r²SCAN on r²SCAN+rVV10 geometries gives a surface Hf atom (bonded to 5 O, and to 2 F of the adsorbate; 1.1 Å below the adsorbate-free surface's top heavy atom) beside reacted NF3 (split into N (on O) and 3 × F (on Hf)) on bare (001) surface of monoclinic HfO₂ (at a coverage of 0.95/nm²) (remark: the surface is metastable, as it has a lower form; other products may be lower) a Bader charge of Hf (ground state) of 2.69 e and a Bader charge of Hf (with the core hole, counting its charge) of 2.85 e.